We ran r²SCAN on tetragonal La-Rh-Ga-Al compound LaRhGa2Al4 [#123] and found that its reflectance (450 nm) is 49 %, its reflectance (550 nm) is 51 %, its reflectance (633 nm) is 55 % and its reflectance (650 nm) is 55 %.
We ran r²SCAN on tetragonal Zr-Zn-Al compound Zr4ZnAl [#97] and found that its reflectance (450 nm) is 60 %, its reflectance (550 nm) is 63 %, its reflectance (633 nm) is 58 % and its reflectance (650 nm) is 58 %.
When ScRuAl3 [Pm-3m] is calculated with r²SCAN, the reflectance (450 nm) is 48 %, the reflectance (550 nm) is 47 %, the reflectance (633 nm) is 54 % and the reflectance (650 nm) is 54 %.
When orthorhombic Ti-V-Ga compound TiV4Ga [#65] is calculated with r²SCAN, the reflectance (450 nm) is 55 %, the reflectance (550 nm) is 50 %, the reflectance (633 nm) is 54 % and the reflectance (650 nm) is 56 %.